First-principles data

Formula, Symmetry, System, Functional, Result
In2AlP3, Pm, "neutral P interstitial, 24-atom cell", DFT-HSE06, computed E_LUMO − E_HOMO 0.000 eV
rutile TiO2, -, "Sr_{Ti} center, 1 in 16", DFT-HSE06, computed E_LUMO − E_HOMO 0.216 eV; max. atomic spin moment ms 0.755 Bohr magnetons
In6PAs2Sb3, "P1, #1", -, DFT-r2SCAN, computed E_LUMO − E_HOMO 0.000 eV
HfTiSSe3, -, "Ti_{Hf}^0 center in a sheet, 36-atom cell", DFT (LDA), computed E_LUMO − E_HOMO 0.000 eV
MgO2, "Pa-3, #205", "Mo_{Mg} center, 1 in 16", DD-r2SCANH, computed E_LUMO − E_HOMO 4.207 eV
Mg2HgZn3S6, "Cm, #8", "Sb_{Zn} center (site 3 of 3), 1 in 9", B1WC, computed E_LUMO − E_HOMO 0.958 eV; net spin magnetisation per cell 1 Bohr magnetons; max. atomic spin moment ms 0.487 Bohr magnetons
In5Al2As7, "P1, #1", -, optB86b-vdW, computed E_LUMO − E_HOMO 0.145 eV
HfSn2SiO8, "I-4m2, #119", "V_{Si}^0 center, 48-atom cell", r2SCAN-L, computed E_LUMO − E_HOMO 0.842 eV
MgCd3Se2Te2, "Cmm2, #35", "Bi_{Te} center, 1 in 8", DFT-HSE06, computed E_LUMO − E_HOMO 0.652 eV; net spin magnetisation per cell 1 Bohr magnetons; max. atomic spin moment ms 0.290 Bohr magnetons
Ba2SrNBi, P4/mmm, "neutral Sr-on-Ba antisite, 30-atom cell", HSEsol, computed E_LUMO − E_HOMO 0.237 eV
GaBPAs, "R3m, #160", "V_{P}^0 center, under -1.2% of biaxial strain in the (0001) plane (on the ordered crystal's own axes), 28-atom cell", DD-r2SCANH, computed E_LUMO − E_HOMO 0.638 eV; net spin magnetisation per cell 1 Bohr magnetons; max. atomic spin moment ms 0.314 Bohr magnetons
CaBi2TiO6, "R3, #146", "Sn_{Bi} center (3-fold site), 1 in 6", TASK, computed E_LUMO − E_HOMO 1.282 eV